{"formula": "PuOF", "sg": "P4/nmm", "xc": "PET-OMat-S (machine-learned potential)", "volume [Å³ per atom]": 15.0}
{"formula": "cubic K3SeO4F", "sg": "P-43m", "xc": "PET-OMat-S (machine-learned potential)", "longitudinal speed of sound in a polycrystal [km/s]": 4.113, "transverse speed of sound in a polycrystal [km/s]": 2.137, "elastic Debye temperature [K]": 263.7}